compound; space group; case; method; mean outward NN displacement Δr around the defect [Å]; largest displacement magnitude among host-lattice atoms [Å]
AlGa₅N₅P; Cm, #8; neutral P antisite on the N site (P_N) (site 5 of 5), 36 atoms/cell; r²SCAN; 0.256; 0.279